DFT results

1. Ti3Si4 [#139]: optPBE-vdW enthalpy of formation -0.28 eV per atom
2. BeHg4Se5 [#82], -2% (001) biaxial strain: PBE0 calculated lowest direct band-gap energy E_dir 1.143 eV
3. CsRbSb2STe3 [P1]: DFT (r2SCAN) enthalpy of formation -0.68 eV per atom
4. AlSbO4 [#82]: MACE-MPA-0 (machine-learned potential) Voigt–Reuss–Hill shear modulus 12.02 GPa, VRH Young's modulus 29.34 GPa, elastic modulus C11 43.02 GPa, elastic modulus C12 -7.11 GPa, elastic modulus C13 14.16 GPa, elastic modulus C33 30.69 GPa
5. Co2CuSn [#123]: rVV10 electronic density of states near the Fermi level (within about 0.4 eV) 1.076 states/eV per atom, spin polarization P close to the Fermi level -50.46 %, highest spin moment of any atom 0.621 μB
6. bromellite (BeO), uniaxial [0001] strain of -2.25%, laterally clamped: hybrid DFT (HSE06) calculated Eg 9.70 eV [experiment: unstrained BeO (P63mc): band gap = 10.59 eV (ground-state structure, not zinc-blende; at Γ)]
7. FrMnBr3 [P63/mmc]: DFT (PBEsol) (remark: not the ground state) elastic modulus C44 3.69 GPa, highest Γ-point phonon frequency of the simulation cell 221.3 cm^-1, highest spin moment of any atom 4.460 μB, ν_VRH 0.298, longitudinal acoustic velocity (polycrystalline average) 2.122 km s⁻¹, speed of sound (shear waves, polycrystal) 1.137 km s⁻¹
8. Hg7Se2Te5 [R3m]: PET-MAD-S 1.6 (machine-learned potential) (remark: without LO-TO splitting) highest optical phonon frequency at Γ 160 cm^-1